Simulation summary

crystal  space group  functional  result
O$_{12}$SrV$_7$  C2/m  r2SCAN+U  EFG V$_{zz}$ (Sr) -1.00 ×10²¹ V/m²; Sr-site field-gradient asymmetry parameter 0.52; size of the Sr NMR quadrupolar coupling C$_Q$ 7.40 MHz; highest zero-field quadrupole resonance frequency of the Sr nuclei 1.21 MHz
KYb(NH2)4  C2/c  r2SCAN meta-GGA  EFG V$_{zz}$ (K) 2.24 ×10²¹ V/m²; K-site field-gradient asymmetry parameter 0.64; size of the K NMR quadrupolar coupling C$_Q$ 3.26 MHz; highest zero-field quadrupole resonance frequency of the K nuclei 1.74 MHz